Calculated properties

Formula; Case; Functional; Remark; E − EV of amorphous InGa3Zn2O8 for the vertical 0 → +1 transition [eV]; E_relax after vertical transition (0 → +1) [eV]; Offset ΔQ of the potential energy minima in the configuration coordinate diagram, +1/0 [amu^½ Å]
N on O's site near the interface of amorphous HfO2 on amorphous InGa3Zn2O8; 1.5 Å into the amorphous InGa3Zn2O8 from interface 1, at a site bonded to 2 Ga + 1 Hf; HSE06; "one site in one model; one charge is only metastable; the glass itself may hold the carrier; includes a wider rearrangement of the stack; not converged with the cell's size; this method missed its lab check; includes rebonding"; 0.44; 2.99; 32.8